Calculated properties

m-hafnium oxide, tantalum at an interstitial site (Ta_i), charge 0, spin 1/2, about C1 symmetry, nucleus: Ta with 6 O at 2.07 to 2.35 Å and 3 Hf at 2.60 to 2.83 Å, part of the defect and with the most spin by DD-PBE0 on HSE06 geometries (remark: transition-metal guests' couplings missed their lab check; the orbital term is left out, and may be large; the isotropic part lacks core polarization) -> dipolar hyperfine coupling constant of ¹⁸¹Ta (T in A∥ = a_iso + 2T) 108 MHz
beta-silicon nitride, tantalum at an interstitial site (Ta_i), charge +2, spin 3/2, about S6 symmetry, nucleus: Ta with 6 N at 2.37 Å, part of the defect and with the most spin by PBEsol on HSE06 geometries (remark: transition-metal guests' couplings missed their lab check; the orbital term is left out, and may be large; the isotropic part lacks core polarization) -> dipolar hyperfine coupling constant of ¹⁸¹Ta (T in A∥ = a_iso + 2T) 6.38 MHz